First-principles data

Compound; Case; Method; Mean radial displacement of the defect's first coordination shell (positive outward) [angstrom]; Largest host-atom relaxation distance [angstrom]
wurtzite BP; neutral phosphorus-on-boron antisite defect (PB), 36-atom host supercell; r2SCAN meta-GGA; 0.200; 0.220